Computed values

According to r²SCAN, substitutional Au on the Ca site in cubic calcium metasilicate perovskite (1 in 8) (remark: doubtful: the cell's symmetry or starting geometry may have kept it from a lower structure) has a mean distance from the doped site to its 12 nearest neighbours of 2.572 Å.

According to PBEsol, substitutional Cd on the In site (next to 4 Ga and 8 In) in In6GaBi intermetallic (space group #123) (1 in 24) has a mean distance from the doped site to its 12 nearest neighbours of 3.212 Å and a change in volume per atom of -0.508 %.

At the r²SCAN level, Si substituting for Pt in Pt3Al (space group Pm-3m) (8.33% Si) shows a mean distance from the doped site to its 12 nearest neighbours of 2.723 Å and a change in volume per atom of -0.953 %.

According to r²SCAN, substitutional Co on the Rh site (site 2 of 2) in NbRh intermetallic (space group #51) (1 in 12) (remark: doubtful: the cell, or its vacuum, may be too small for this result) has a mean distance from the doped site to its 12 nearest neighbours of 2.777 Å.